First-principles data

## rhombohedral Al2O3(0001)/ZnTe(110)
r2SCAN+rVV10 results
work of separation W_sep: 0.460 J m⁻²
shortest film–substrate distance: 2.00 Å
interface dipole Δ: -0.213 eV

## interface between Ce(001) and Sr-ended SrZrO3(101)
r2SCAN+rVV10 results
remark: this method failed a lab check: a work of adhesion's change between two substrates
work of separation W_sep: 1.16 J m⁻²
adhesion energy Wad (capped at twice the metal's surface energy): 1.16 J m⁻²
θc: 102 °

## CaF2(110)/BaSrTi2O6(110) [perovskite (100)], fit 2
r2SCAN+rVV10 results
work of separation W_sep: 1.04 J m⁻²
shortest film–substrate distance: 2.00 Å
interface dipole Δ: -1.43 eV

## Ga(111)/InAs(110)
r2SCAN+rVV10 results
remark: this method failed a lab check: work of separation
work of separation W_sep: 1.13 J m⁻²

## tetragonal HfO2(001)/CaS(100)
r2SCAN+rVV10 results
work of separation W_sep: 0.575 J m⁻²
shortest film–substrate distance: 2.52 Å
interface dipole Δ: 0.597 eV

## Fm-3m BaS(100) on P4/nmm BiOF(001)
r2SCAN+rVV10 results
work of separation W_sep: 0.505 J m⁻²
shortest film–substrate distance: 2.61 Å
interface dipole Δ: -0.169 eV

## SnO2(110)/BAs(110)
r2SCAN+rVV10 results
work of separation W_sep: 1.27 J m⁻²
shortest film–substrate distance: 1.39 Å
interface dipole Δ: 0.941 eV

## monoclinic HfO2(10-1)/AlInN2(110) [wurtzite (10-10)]
r2SCAN+rVV10 results
work of separation W_sep: 2.17 J m⁻²
shortest film–substrate distance: 1.84 Å
interface dipole Δ: -0.0381 eV

## Pm-3m Ba3SnO(110) on Fm-3m Co2MnSi(110)
r2SCAN+rVV10 results
work of separation W_sep: 1.09 J m⁻²
shortest film–substrate distance: 3.01 Å
ΔΦ (Ba3SnO relative to Co2MnSi): -3.04 eV

## SnS2(0001)/Ga2Te5(101)
r2SCAN+rVV10 results
work of separation W_sep: 0.199 J m⁻²
shortest film–substrate distance: 3.43 Å
interface dipole Δ: 0.282 eV

## P4/mbm V3B2(100) on R-3c InF3(01-12)
r2SCAN+rVV10 results
remark: this method failed a lab check: work of separation
work of separation W_sep: 2.24 J m⁻²

## F-43m ZnSe(110) on Fm-3m CaO(100)
r2SCAN+rVV10 results
work of separation W_sep: 0.440 J m⁻²
shortest film–substrate distance: 1.96 Å
interface dipole Δ: 1.51 eV

## LiF(100)/TmNiSb(100)
r2SCAN+rVV10 results
work of separation W_sep: 0.464 J m⁻²
shortest film–substrate distance: 2.05 Å
interface dipole Δ: -1.35 eV

## cubic ZnS(100)/Ta3N5(110)
r2SCAN+rVV10 results
work of separation W_sep: 1.03 J m⁻²
shortest film–substrate distance: 1.97 Å
interface dipole Δ: 0.590 eV

## Cu(110)/AlGaN2(100) [wurtzite (11-20)], fit 3
r2SCAN+rVV10 results
remark: this method failed a lab check: work of separation
work of separation W_sep: 1.90 J m⁻²

## P4/mmm MnPd(001) on Fm-3m CaS(100)
r2SCAN+rVV10 results
remark: this method failed a lab check: work of separation
work of separation W_sep: 1.17 J m⁻²

## NaF(100)/RbCl(100)
r2SCAN+rVV10 results
work of separation W_sep: 0.215 J m⁻²
shortest film–substrate distance: 3.10 Å
interface dipole Δ: 0.416 eV

## RbCl(100)/NaBr(100)
r2SCAN+rVV10 results
work of separation W_sep: 0.178 J m⁻²
shortest film–substrate distance: 2.81 Å
interface dipole Δ: -0.544 eV

## RuO2(100)/WSi2(001), fit 2
r2SCAN+rVV10 results
work of separation W_sep: 3.27 J m⁻²
shortest film–substrate distance: 1.65 Å
ΔΦ (RuO2 relative to WSi2): 1.18 eV

## F-43m CdSe(110) on P63/mmc MoSe2(0001), fit 2
r2SCAN+rVV10 results
work of separation W_sep: 0.232 J m⁻²
shortest film–substrate distance: 3.34 Å
interface dipole Δ: 0.0748 eV

## tetragonal PbTiO3(100)/CsPbCl3(100)
r2SCAN+rVV10 results
work of separation W_sep: 1.08 J m⁻²
shortest film–substrate distance: 2.57 Å
interface dipole Δ: -0.263 eV

## P63mc ZnO(11-20) on P63mc GaN(11-20), fit 2
r2SCAN+rVV10 results
work of separation W_sep: 3.53 J m⁻²
shortest film–substrate distance: 1.93 Å
interface dipole Δ: -0.182 eV

## TiC(100)/SrS(100)
r2SCAN+rVV10 results
remark: this method failed a lab check: work of separation
work of separation W_sep: 0.628 J m⁻²

## Fm-3m Ag(100) on P42/mnm MnO2(100)
r2SCAN+rVV10 results
remark: this method failed a lab check: work of separation
work of separation W_sep: 1.76 J m⁻²

## Pd2Si(0001)/Ca2SnO4(010)
r2SCAN+rVV10 results
remark: this method failed a lab check: work of separation
work of separation W_sep: 2.02 J m⁻²

## ZnV2O6(201)/V2O5(001)
r2SCAN+rVV10 results
work of separation W_sep: 0.180 J m⁻²
shortest film–substrate distance: 2.56 Å
interface dipole Δ: 0.0830 eV

## Al(111)/CoSi2(111)
r2SCAN+rVV10 results
work of separation W_sep: 2.20 J m⁻²
shortest film–substrate distance: 2.45 Å
ΔΦ (Al relative to CoSi2): -1.07 eV

## PtSi(100)/Pt2Si(101)
r2SCAN+rVV10 results
work of separation W_sep: 2.44 J m⁻²
shortest film–substrate distance: 2.44 Å
ΔΦ (PtSi relative to Pt2Si): 0.0940 eV

## MgF2(110)/cubic CuI(110)
r2SCAN+rVV10 results
work of separation W_sep: 0.179 J m⁻²
shortest film–substrate distance: 2.43 Å
interface dipole Δ: 0.0196 eV

## Pm-3m KMgF3(100) on Amm2 BaTiO3(010), fit 3
r2SCAN+rVV10 results
work of separation W_sep: 0.858 J m⁻²
shortest film–substrate distance: 2.02 Å
interface dipole Δ: -0.0259 eV

## YPt3(110)/Bi2S3(100)
r2SCAN+rVV10 results
remark: this method failed a lab check: work of separation
work of separation W_sep: 1.84 J m⁻²

## BaPd(010)/PtIn2(110)
r2SCAN+rVV10 results
work of separation W_sep: 1.37 J m⁻²
shortest film–substrate distance: 2.90 Å
ΔΦ (BaPd relative to PtIn2): -2.37 eV